We ran r²SCAN on La3Pt2Ga4 [C2/m, no. 12] and found that its average QTAIM charge of La is 1.52 e, its average QTAIM charge of Pt is -1.51 e and its average QTAIM charge of Ga is -0.39 e.
When C8H14K2O12 [P21/c, no. 14] is calculated with r2SCAN+rVV10, the average QTAIM charge of K is 0.89 e, the average QTAIM charge of H is 0.47 e, the average QTAIM charge of C is 0.86 e and the average QTAIM charge of O is -1.27 e.
When Hg3Se2Br2 [C2/m] is calculated with r2SCAN+rVV10, the average QTAIM charge of Hg is 0.52 e, the average QTAIM charge of Se is -0.21 e and the average QTAIM charge of Br is -0.58 e.
When Bi2CuVO7 [P-1] is calculated with r2SCAN+U, the average QTAIM charge of Bi is 2.05 e, the average QTAIM charge of Cu is 1.30 e, the average QTAIM charge of V is 2.24 e and the average QTAIM charge of O is -1.09 e.
When MnNi5S [P4/mmm, no. 123] is calculated with r²SCAN, the average QTAIM charge of Mn is 0.72 e, the average QTAIM charge of Ni is 0.00 e and the average QTAIM charge of S is -0.72 e.
When Cs3Gd(PO4)2 [P21] is calculated with r²SCAN, the average QTAIM charge of Cs is 0.89 e, the average QTAIM charge of Gd is 2.24 e, the average QTAIM charge of P is 3.85 e and the average QTAIM charge of O is -1.58 e.
We ran r²SCAN on LaY5Cu4 [P4/mmm, no. 123] and found that its average QTAIM charge of La is -0.24 e, its average QTAIM charge of Y is 1.34 e and its average QTAIM charge of Cu is -1.62 e.
When GdInO3 [Pnma] is calculated with r²SCAN, the average QTAIM charge of Gd is 2.16 e, the average QTAIM charge of In is 1.94 e and the average QTAIM charge of O is -1.37 e.
We ran r²SCAN on La6SnGe [P4/mmm, no. 123] and found that its average QTAIM charge of La is 0.61 e, its average QTAIM charge of Sn is -1.84 e and its average QTAIM charge of Ge is -1.84 e.
When Y4ScIn5 [P4/mmm, no. 123] is calculated with r²SCAN, the average QTAIM charge of Y is 1.39 e, the average QTAIM charge of Sc is 1.34 e and the average QTAIM charge of In is -1.38 e.
When FrTlPb [Cm, no. 8] is calculated with r²SCAN, the average QTAIM charge of Fr is 0.68 e, the average QTAIM charge of Tl is -0.29 e and the average QTAIM charge of Pb is -0.40 e.
When RbLuMnTe3 [Cmcm, no. 63] is calculated with r2SCAN+rVV10, the average QTAIM charge of Rb is 0.80 e, the average QTAIM charge of Lu is 1.81 e, the average QTAIM charge of Mn is 0.88 e and the average QTAIM charge of Te is -1.16 e.
We ran r²SCAN on NiSi [C2/m, no. 12] and found that its average QTAIM charge of Ni is -0.47 e and its average QTAIM charge of Si is 0.47 e.
We ran r2SCAN+rVV10 on C15H18O3 [C2, no. 5] and found that its average QTAIM charge of C is 0.15 e, its average QTAIM charge of H is 0.07 e and its average QTAIM charge of O is -1.17 e.
When Ca7Al13 [P-3m1] is calculated with r²SCAN, the average QTAIM charge of Ca is 1.28 e and the average QTAIM charge of Al is -0.69 e.
We ran r²SCAN on Mg2HfZr2 [I4/mmm, no. 139] and found that its average QTAIM charge of Mg is 0.51 e, its average QTAIM charge of Hf is 0.08 e and its average QTAIM charge of Zr is -0.55 e.
We ran r2SCAN+rVV10 on Y4SbPSe2 [P2/m] and found that its average QTAIM charge of Y is 1.75 e, its average QTAIM charge of Sb is -1.81 e, its average QTAIM charge of P is -2.07 e and its average QTAIM charge of Se is -1.56 e.
When Ba10N5ClF4 [R-3m, no. 166] is calculated with r²SCAN, the average QTAIM charge of Ba is 1.37 e, the average QTAIM charge of N is -1.86 e, the average QTAIM charge of Cl is -0.85 e and the average QTAIM charge of F is -0.90 e.
When Pd5CuZn4 [P4/mmm, no. 123] is calculated with r²SCAN, the average QTAIM charge of Pd is -0.43 e, the average QTAIM charge of Cu is 0.21 e and the average QTAIM charge of Zn is 0.49 e.
We ran r2SCAN+rVV10 on Rb3YSc2Se6 [C2/m, no. 12] and found that its average QTAIM charge of Rb is 0.78 e, its average QTAIM charge of Y is 1.97 e, its average QTAIM charge of Sc is 1.83 e and its average QTAIM charge of Se is -1.33 e.
When Sr2RhIrAl4 [Amm2, no. 38] is calculated with r²SCAN, the average QTAIM charge of Sr is 1.34 e, the average QTAIM charge of Rh is -3.54 e, the average QTAIM charge of Ir is -4.20 e and the average QTAIM charge of Al is 1.26 e.
We ran r2SCAN+rVV10 on C16H11CdIN2O [P-1, no. 2] and found that its average QTAIM charge of N is -1.34 e, its average QTAIM charge of H is 0.07 e, its average QTAIM charge of Cd is 1.17 e, its average QTAIM charge of C is 0.16 e, its average QTAIM charge of O is -1.25 e and its average QTAIM charge of I is -0.55 e.
We ran r2SCAN+U on SrCuW2O8 [P-1, no. 2] and found that its average QTAIM charge of Sr is 1.71 e, its average QTAIM charge of Cu is 1.28 e, its average QTAIM charge of W is 3.14 e and its average QTAIM charge of O is -1.16 e.
When La2Ir3AuAs4 [P-4m2, no. 115] is calculated with r²SCAN, the average QTAIM charge of La is 1.63 e, the average QTAIM charge of Ir is -0.76 e, the average QTAIM charge of Au is -0.45 e and the average QTAIM charge of As is -0.14 e.